Calculated properties

With LDA, we obtain for orthorhombic HfSrPbS$_{4}$ (Cmmm, no. 65) (remark: doubtful: it includes the strain energy of another functional's geometry) a formation energy of -1.4 eV per atom.
With r²SCAN, we obtain for monoclinic GaNi$_{4}$Ta (C2/m, no. 12) a formation energy of -0.3 eV per atom.
Calculations on orthorhombic RhZrAs (Pnma, no. 62) with r²SCAN yield a formation energy of -1.2 eV per atom.
With GAM, we obtain for tetragonal Ir$_{4}$RuY$_{5}$ (P4/mmm, no. 123) (remark: doubtful: it includes the strain energy of another functional's geometry) a formation energy of -0.5 eV per atom.
Calculations on monoclinic W$_{2}$Nb$_{3}$TaHf$_{2}$Si$_{4}$ (Pm, no. 6) with r²SCAN yield a formation energy of -0.5 eV per atom.
With r²SCAN, we obtain for tetragonal Ga$_{4}$CuRh$_{3}$La$_{2}$ (P-4m2, no. 115) a formation energy of -0.7 eV per atom.
Calculations on cubic AgTa$_{3}$ (Pm-3n, no. 223) with PBEsol yield a formation energy of 0.2 eV per atom.
Calculations on orthorhombic Sn$_{2}$InAu$_{4}$Sb (Pmm2, no. 25) with PET-OMat-S (machine-learned potential) yield a formation energy of -0.2 eV per atom.
With N12, we obtain for CsCuAs (C2/m) (remark: doubtful: it includes the strain energy of another functional's geometry) a formation energy of -0.2 eV per atom.
Calculations on tetragonal Zr$_{5}$C$_{2}$N$_{3}$ (I4/mmm, no. 139) with r2SCAN+rVV10 yield a formation energy of -1.7 eV per atom.
With r²SCAN, we obtain for orthorhombic Fe$_{2}$NbZrAsP (Pmn2$_{1}$, no. 31) a formation energy of -0.7 eV per atom.
Calculations on HgGeO3 (R-3c) with PBEsol yield a formation energy of -1.1 eV per atom.